Task: estimate the r2SCAN + one-dimensional multiphonon theory with HSE06 coupling result for Li on Zn's site next to interstitial F in InGaZnO4 in P2/m (with its cations ordered, net spin 1 μB at charge -1 and 0 μB at charge -2) (remark: the pair isn't bound at some charges; from an extrapolated curve; near or past the s-wave limit, so it only shows fast capture; depends on where the coupling is taken; such values missed their lab check badly, and real capture can be far faster).
Answer: σ_p (direct multiphonon, 300 K, q = -2) 3.5e-12 cm²

Q: What does DFT-HSE06 give for a tin-on-gallium substitution adjacent to an arsenic-site vacancy in ZB GaAs (charge +1, spin 1/2, about Cs symmetry, nucleus: As with 3 Ga at 2.44 to 2.46 Å and 1 Sn at 2.73 Å, 5.99 Å from the atom with the most spin) (remark: this charge is never the stable one; the isotropic part lacks core polarization; in a test radical the isotropic part was over 25% off the all-electron value)?
A: The smallest-magnitude principal value of the ⁷⁵As hyperfine tensor is 232 MHz, the ⁷⁵As hyperfine principal component A_2 (ordered by magnitude) is 235 MHz and the largest-magnitude principal value of the ⁷⁵As hyperfine tensor is 308 MHz.

Q: What does DFT-r2SCAN give for an Ni atom dissolved interstitially in amorphous SiBCN with 8% H content (charge 0, mean over cells' lowest sites) (remark: not checked against measurements; the glass is a bond-switching model; the guest binds to a flaw of the glass in some cells; the glass settled further in some cells)?
A: The solution energy relative to bulk Ni is 0.30 eV and the E_sol (ref. free Ni atom) is -4.29 eV.

Q: What does HSE06 on r2SCAN geometries give for an O atom (bonded to 2 Ga and 1 Zn; 3.76 Å from the defect) at interstitial H (charge +1; as a hydroxyl; nearest metals Ga at 2.4 Å, Ga at 2.5 Å, Zn at 2.8 Å, Zn at 2.8 Å and Ga at 3.0 Å) in amorphous GaZnO_x (Ga/Zn = 1/1) (remark: such values missed their lab check; a learned potential made the glass)?
A: The ¹⁷O quadrupole coupling C_Q (eQV_zz/h) is 6.36 MHz.

Q: What does harmonic transition-state theory on r2SCAN+rVV10//rev-vdW-DF2 give for the reaction SiCl4* → SiCl3* + Cl* on Si-terminated TaSi2(10-12) precovered with 6.5 CH3 per nm² (1.53 nm² cell) (remark: the same calculation in rev-vdW-DF2 missed its lab check on clean surfaces' barriers; the surface itself rearranges; the barrier may be too low, as DFT didn't follow the whole path; may be too fast, as any rise to the separated fragments isn't counted)?
A: The log10(k_f/s⁻¹) at 200 °C is 3.4, the log10(k_f/s⁻¹) at 300 °C is 5.2, the log10(k_f/s⁻¹) at 400 °C is 6.4 and the log10 of the reactive sticking coefficient at 300 °C, neglecting site blocking by the layer is -7.6.

Task: estimate the rev-vdW-DF2 result for H transfer from adsorbed COH to the Si/Ti-terminated C54-TiSi2(131) surface (unit cell with a < b < c) to give CO* and H*.
Answer: length of the breaking O-H bond in the transition state 1.26 Å, magnitude of the imaginary frequency at the transition state in the rigid-slab approximation 1385 cm-1, net QTAIM charge on the adsorbate in the transition state -1.46 e and ΔE_ZPE‡ for the forward reaction -0.17 eV

Task: estimate the dielectric-dependent r2SCAN hybrid on r2SCAN geometries result for substitutional S on the Ge site at the 30° Shockley partial dislocation in Ge in Fd-3m, cubic (Burgers vector 1/6⟨112⟩, line along ⟨110⟩, glide plane (111), core structure: glide set, with its core atoms paired along the line, one defect per 16.1 Å of line) (remark: the same calculation in r2SCAN missed its lab check in Si; an electronic state is unsure).
Answer: binding energy to the dislocation (positive = attractive) for a mid-gap Fermi level, charge state 0 at the core and +1 in the bulk 1.20 eV

Q: What does harmonic transition-state theory on optB88-vdW//rev-vdW-DF2 give for Cu(hfac)(cod)* → Cu(cyclo[CCH2CH2CHCHCH2CH2CH])(hfac)* + H* on Al-terminated θ-CuAl2(001) at 3.8 CH3 per nm² precoverage (1.83 nm² cell, cod: 1,5-cyclooctadiene, hfac: hexafluoroacetylacetonate) (remark: the same calculation in rev-vdW-DF2 missed its lab check on clean surfaces' barriers; the surface itself rearranges; a bond is so stretched that an adsorbate may be little more than its pieces; an adsorbed state may be short-lived; it may split as it lands; the search may have missed a lower arrangement of the layer; the barrier may be too low, as DFT didn't follow the whole path; may be too fast, as any rise to the separated fragments isn't counted)?
A: The log10(k_f/s⁻¹) at 200 °C is -0.9, the log10(k_f/s⁻¹) at 300 °C is 1.4 and the log10(k_f/s⁻¹) at 400 °C is 3.1.

Task: estimate the LDA on r2SCAN+rVV10 geometries result for a zero-bias MIM junction of FE Hf0.5Zr0.5O2(001) (Pca2_1) with Ag(111) on both sides (8 cation planes thick, ordered alloy, fcc Ag strained to fit the film, abrupt single-domain model, polarization counted from cubic fluorite) (remark: the same calculation in HSE06 missed its lab check).
Answer: electron SBH at the interface on the head side of the polarization vector 1.97 eV and E_F − E_V at the interface that the polarisation points towards 2.02 eV

Q: What does PBEsol ΔSCF on r2SCAN geometries give for an aluminum-on-hafnium substitution adjacent to copper at an interstitial site in baddeleyite-type HfO2 (charge -2, atom: O with 1 Al at 1.87 Å, 1 Cu at 2.01 Å and 2 Hf at 2.13 to 2.16 Å, 1.9 Å from the defect) (remark: such values missed their lab check)?
A: The O 1s XPS chemical shift vs. the equivalent site in the defect-free crystal is -0.52 eV and the O 1s XPS chemical shift vs. the mean of all oxygen sites in the defect-free crystal is -0.76 eV.

Task: estimate the rev-vdW-DF2 result for the reaction BH3* + F* → BH2* + HF* on Ir(211) precovered with 12.8 F per nm² (1.09 nm² cell) (remark: this method missed its lab check on clean surfaces' barriers; the layer rearranges into a higher form than its reference, and a lower one may exist; it binds differently on the clean surface; the clean surface's value is doubtful).
Answer: transition-state destabilisation relative to the clean surface, both energies referenced to the gas (positive = less stable) 1.73 eV

Task: estimate the RPBE result for antimony solute on a cobalt site at an edge ⟨a⟩ dislocation on the basal plane of Co in P63/mmc, hexagonal (Burgers vector 1/3⟨11-20⟩, line along ⟨1-100⟩, glide plane (0001), one defect per 8.7 Å of line) (remark: the same calculation in r2SCAN missed its lab check in other metals).
Answer: binding energy to the dislocation (positive = attractive) 0.51 eV